Calculated properties

At the r2SCAN meta-GGA level, Yb2Y3P4 (ytterbium yttrium phosphide) in R-3m shows an average volume per atom of 25 Å³ per atom.